First-principles data

Q: What does r2SCAN give for K2PtSe2 (#71) ([100]–[010] shear strain: +0.75%)?
A: The static k value is 9.0.

Task: estimate the MACE-MPA-0 (machine-learned potential) result for Ir2PdGa3 (#123) ([100]–[001] shear strain: +4.5%).
Answer: strain energy per atom 4.331 meV atom⁻¹ and shear stress component 2.150 GPa

Task: estimate the r2SCAN result for HfSn2 (Cmcm) (-0.75% biaxial strain in the (001) plane).
Answer: lattice parameter a 4.100 angstrom, lattice constant b 15.59 angstrom, c-axis lattice parameter 4.229 angstrom, density ρ 10.22 g cm⁻³, mean nearest-neighbour (NN) spacing 2.968 angstrom and distance from tin to the closest atom in its first coordination shell 2.945 angstrom

Task: estimate the r2SCAN+D3(BJ)-ATM+SOC result for Sc3RhIn3Si2 (#189).
Answer: E_f -0.69 eV/atom